First-principles data

According to HSE06 hybrid DFT, an O vacancy near the SiO₂/polar-Al₀.₂₅Ga₀.₇₅N interfaces (3.0 Å into the amorphous SiO2 from interface 1, the metal face, (0001), of Al0.25Ga0.75N against SiO2, total charge 0, reaction: Si-Si + H2O → Si-OH + H-Si) (remark: one path at one site in one model; the molecule starts bonded to another atom; may include a change elsewhere in the stack; not checked against measurements) has an energy difference between final and initial states, E_f − Ei of 0.69 eV.